Q: What does HLE17 give for a 2D slab of S4 Te1 Zr1?
A: The computed largest eigenvalue gap in the neighborhood of the Fermi level is 1.471 eV and the computed gap between the highest occupied and lowest unoccupied levels is 1.471 eV.